DFT results

At the PBE+D4 level, a neutral sulfur vacancy (site 1 of 2) in ordered GaTe0.25Se0.25S0.5 [P3m1, no. 156] (32-atom supercell, referenced to the pure elements) shows an E_f of 3.37 eV.